Simulation summary

## CuNaKBr₄ (P1̄)
HSE06 results
computed least direct gap: 1.86 eV

## C₅H₅NOS (Pna2₁)
r2SCAN+rVV10 results
computed least direct gap: 3.14 eV

## GaNaSiS₄ (Cmcm)
HSE06 results
computed least direct gap: 3.01 eV
computed band gap with spin-orbit coupling: 2.97 eV

## MgLaPH₂ (P4mm)
HSE06 results
computed least direct gap: 1.90 eV
computed band gap with spin-orbit coupling: 1.62 eV

## Lu₂NBr₃ (C2/m)
HSE06 results
computed least direct gap: 3.30 eV
computed band gap with spin-orbit coupling: 2.87 eV

## PuAuKSe₃ (Cmcm)
HSE06 results
computed least direct gap: 0.76 eV

## Fr2LiCoF6 (C2/m)
HSE06 results
computed least direct gap: 4.05 eV
computed band gap with spin-orbit coupling: 3.94 eV

## NpErSr₂N₄ (P2/m)
r2SCAN results
remark: 4f levels left out
computed least direct gap: 0.19 eV

## PuAg₂Rb₂S₄ (C2/m)
HSE06 results
computed least direct gap: 1.38 eV

## RbAsS3 (P21)
HSE06 results
computed least direct gap: 2.74 eV
computed band gap with spin-orbit coupling: 2.70 eV

## In₆GeBr₈ (R3̄)
r2SCAN+rVV10 results
computed least direct gap: 2.51 eV

## H₅O₉KS₂ (P2₁/c)
r2SCAN results
computed least direct gap: 6.34 eV

## Y₂CeNa₃Se₆ (C2/m)
HSE06 results
computed least direct gap: 3.00 eV

## NpCdRa₂O₆ (Fm3̄m)
r2SCAN+U results
computed least direct gap: 2.57 eV
computed band gap with spin-orbit coupling: 2.23 eV

## UHgLiCl₆ (P312)
r2SCAN+rVV10 results
computed least direct gap: 1.06 eV
computed band gap with spin-orbit coupling: 0.85 eV

## Ag₂SrTeSe (P3m1)
HSE06 results
computed least direct gap: 1.23 eV
computed band gap with spin-orbit coupling: 1.00 eV
computed least direct gap with spin-orbit coupling: 1.00 eV

## orthorhombic ZrCaO₃
HSE06 results
computed least direct gap: 5.64 eV
computed band gap with spin-orbit coupling: 5.63 eV

## PaNi₂Tl₃O₆ (C2/m)
HSE06 results
computed least direct gap: 1.49 eV
computed band gap with spin-orbit coupling: 1.12 eV

## Tl3Y3NpS8 (R-3m)
HSE06 results
computed least direct gap: 2.01 eV

## La2Mg3SiP6 (Pnma)
r2SCAN results
computed least direct gap: 0.46 eV

## Na3In3GeO8 (R-3m)
HSE06 results
computed least direct gap: 3.76 eV
computed band gap with spin-orbit coupling: 3.76 eV

## CsAuP (Cmce)
HSE06 results
computed least direct gap: 1.97 eV
computed band gap with spin-orbit coupling: 1.37 eV
computed least direct gap with spin-orbit coupling: 1.90 eV

## AlLiNa₂P₂ (Cmce)
HSE06 results
computed least direct gap: 2.65 eV
computed band gap with spin-orbit coupling: 2.59 eV

## NbNiFrO₂F₄ (C2)
HSE06 results
computed least direct gap: 4.61 eV
computed band gap with spin-orbit coupling: 4.53 eV